Calculated properties

[hybrid DFT (HSE06)] cubic perovskite SrFeO3 (space group Pm-3m), +4.5% uniaxial strain along [001], other dimensions held: wavenumber of the lowest-lying optical phonon at the Brillouin zone centre (negative if imaginary) = 93.66 cm-1
[DFT (LDA)] chalcopyrite copper thiogallate (space group I-42d, tetragonal), [110] axis strained uniaxially by -3%: E_strained − E_unstrained = 5.791 meV/atom, uniaxial stress (tension positive) = -3.417 GPa
[DFT (r2SCAN)] Cs2MgI4 (space group I4/mmm): wavenumber of the lowest-lying optical phonon at the Brillouin zone centre (negative if imaginary) = 34.80 cm-1, one-third of the trace of the high-frequency dielectric tensor = 3.168, polarization-averaged long-wavelength refractive index = 1.780, linear birefringence (e-ray index minus o-ray index) = -0.030
[r2SCAN+D3(BJ)-ATM] FrRb2TaO4 (space group I-42m), +1% biaxial strain in the (001) plane (remark: without LO-TO splitting): maximum zone-center phonon frequency (no LO-TO splitting) = 831 cm-1
[rSCAN] AlGaNAs (space group P2221, orthorhombic) (remark: doubtful: it includes the strain energy of another functional's geometry): ΔHf = -0.5 eV/atom
[DFT (r2SCAN)] AlYLi2SeS3 (space group Pm, monoclinic), at the lattice parameters of Li2YScSeS3: avg. NN distance rNN = 2.566 Å, Al-site bond length averaged over the 6 nearest neighbours = 2.560 Å
[DFT (LDA)] Ta2NbIr intermetallic (space group Fm-3m, cubic): wavenumber of the lowest-lying optical phonon at the Brillouin zone centre (negative if imaginary) = 153.1 cm-1
[DFT (r2SCAN)] Pd2InGa intermetallic (space group Fm-3m, cubic): mass per unit volume = 10.24 g/cm³, avg. NN distance rNN = 2.756 Å, lattice parameter a = 6.364 Å, Ga-site bond length averaged over the 8 nearest neighbours = 2.756 Å
[PET-MAD-S 1.6 (machine-learned potential)] Cs2Y2MgCdSe6 (space group Amm2): compression modulus = 24 GPa
[WC] TaNbCo2SiGe (space group I-4) (remark: doubtful: it includes the strain energy of another functional's geometry): ΔHf = -0.6 eV/atom
[DFT (r2SCAN)] Pb6SnS7 (space group R-3m): ΔHf = -0.7 eV/atom
[DFT (r2SCAN)] lanthanum tin oxide La3SnO (space group Pm-3m, cubic): ΔHf = -1.7 eV/atom
[MS-PBEl] Ti2PtAu intermetallic (space group P4/mmm, tetragonal), at the lattice parameters of Ti2PtPd: electronic DOS in a window of about ±0.2 eV centered on the Fermi energy = 0.811 states/eV per atom, Fermi velocity averaged over the Fermi surface = 4.281 10⁵ m/s, near-EF spin polarization = 12.65 %, largest on-site spin moment = 0.623 Bohr magnetons
[r2SCAN+SOC] scandium bismuth antimonide Sc4BiSb3 (space group Cmmm, orthorhombic): electronic DOS in a window of about ±0.2 eV centered on the Fermi energy = 0.157 states/eV per atom
[PET-OMAD-S (machine-learned potential)] MgBaAsBr (space group P4/nmm, tetragonal), ε_biax = +1% in the (110) plane: wavenumber of the lowest-lying optical phonon at the Brillouin zone centre (negative if imaginary) = 37.98 cm-1
[AM05] In2Sc4CN (space group P-3m1, trigonal): electronic DOS in a window of about ±0.2 eV centered on the Fermi energy = 0.538 states/eV per atom
[SevenNet-l3i5 (machine-learned potential)] copper oxide Cu3O (space group P-31m, trigonal), at 3 GPa (remark: doubtful: it relaxed to a cell whose proportions differ from the given one's by over 8%): V/N = 11 Å³ per atom
[PET-OMat-S+D3(BJ) (machine-learned potential)] Ga4Al2As3Sb3 (space group P3m1, trigonal): ΔHf = -0.2 eV/atom
[MACE-MPA-0 (machine-learned potential)] barium cerium selenide BaCe2Se3 (space group P-3m1, trigonal): ΔHf = -1.9 eV/atom
[hybrid DFT (HSE06)] TaPtAl intermetallic (space group F-43m, cubic), [110] axis strained uniaxially by -1.2%: calculated band gap = 1.0 eV
[MS1] AlB3P2Sb2 (space group Cmm2), at 12 GPa: V/N = 16 Å³ per atom
[HISS] LaScCu2 intermetallic (space group Fm-3m, cubic): calculated band gap = 0.0 eV
[r2SCAN+rVV10] TiZr3O8 (space group I-42m): V/N = 11 Å³ per atom
[DFT (PBEsol)] Sc2Zr2Ag intermetallic (space group I4/mmm, tetragonal): compression modulus = 85 GPa
[DFT (r2SCAN)] CaPbTi2O6 (space group Pmm2): lattice parameter a = 3.736 Å, lattice constant b = 7.581 Å, mass per unit volume = 5.619 g/cm³, avg. NN distance rNN = 1.960 Å
[mTASK] rubidium actinium bismuth sulfide Rb2AcBiS4 (space group P2/m, monoclinic): calculated minimum direct energy gap = 3.344 eV
[SG4] Y3RuAl3Si2 (space group P-62m): C33 = 192.7 GPa, C44 = 102.2 GPa, ν (Hill average) = 0.211, aggregate compressional wave velocity VP = 6.395 km s⁻¹, shear sound speed (polycrystalline) = 3.870 km s⁻¹, Debye temperature (elastic) = 477.9 K
[GFN1-xTB (tight binding)] Mo3S3Se2Te (space group P3m1, trigonal), [1-100] axis strained uniaxially by -0.8% (remark: doubtful: it relaxed to a cell whose proportions differ from the given one's by over 8%): E_strained − E_unstrained = 0.522 meV/atom, uniaxial stress (tension positive) = -1.138 GPa
[DFT (r2SCAN)] Cs2PbCl3I (space group I4mm): calculated band gap = 3.0 eV
[PET-OMat-S (machine-learned potential)] strontium ruthenium copper silicide SrRuCuSi2 (space group I-4m2, tetragonal): C44 = 68.16 GPa, ν (Hill average) = 0.236, aggregate compressional wave velocity VP = 5.021 km s⁻¹, shear sound speed (polycrystalline) = 2.952 km s⁻¹, Debye temperature (elastic) = 372.3 K
[HSE06+BSE] LuSr2AsO6 (space group C2/m, monoclinic) (remark: doubtful): Eb^exc of the direct-exciton ground state = 0.720 eV, 589 nm refractive index with excitonic contributions included = 2.004
[PET-OMAD-S+D3(BJ) (machine-learned potential)] γ-InSe (space group R3m), -1.5% uniaxial strain along [1-100]: E_strained − E_unstrained = 1.141 meV/atom, uniaxial stress (tension positive) = -0.899 GPa